Calculations on a (10-10)-oriented film of Co<sub>3</sub>GeHf<sub>2</sub> (thickness t ≈ 9 Å (ordered-cell indices), Mn substitution at the outermost Co sites) with GGA-PBEsol yield a density of states within about 0.2 eV of the Fermi level of 0.902 states/eV per atom, a spin polarisation near the Fermi level of -13.86 % and a largest spin moment on one atom of 3.282 μB.
Calculations on monoclinic Hf<sub>2</sub>Se<sub>5</sub>SnTe in Cm, no. 8 with r2SCAN+rVV10 yield a theoretical band gap of 0.2 eV.
With SCAN+rVV10, we obtain for a neutral vacant Ca site (Va<sub>Ca</sub>) in rhombohedral As<sub>2</sub>BaCa<sub>2</sub>O<sub>8</sub> in R-3, no. 148 (26 atoms per supercell) a net spin moment of the cell of 2 μB and a largest spin moment on one atom of 0.307 μB.
With HSE, we obtain for orthorhombic AgAlCdHgS<sub>4</sub> in Ama2, no. 40 a formation energy of -0.6 eV/atom.
With MACE-MPA-0 (machine-learned potential), we obtain for LaYSbO2 in I4mm a formation energy of -2.8 eV/atom.
With GGA-PBEsol, we obtain for Ti2Nb2In in C2/m a lowest optical phonon at the zone centre (negative if imaginary) of 61.90 cm⁻¹.
With optPBE-vdW, we obtain for tetragonal Mo<sub>6</sub>NbW in P4/mmm, no. 123 a density of states within about 0.4 eV of the Fermi level of 0.527 states/eV per atom.
Calculations on the gadolinium palladium germanide GdPd2Ge2 in No. 69 with PBEsol+DMFT yield a largest lasting moment of a d shell in the paramagnet of 0.016 μB, a largest instantaneous moment of a d shell of 0.749 μB and a mass enhancement of the quasiparticles of 1.014.